First-principles data

| crystal | space group | functional | remark | bulk over shear modulus | longitudinal sound speed [km/s] | transverse sound speed [km/s] | mean sound speed [km/s] | Debye temperature [K] | minimum lattice thermal conductivity [W/(m K)] |
|---|---|---|---|---|---|---|---|---|---|
| Zr3Cu2AuAl3 | #189 | r2SCAN | metallic, and in good metals electrons carry most of the heat | 1.75 | 5.73 | 3.26 | 3.63 | 418 | 1.0 |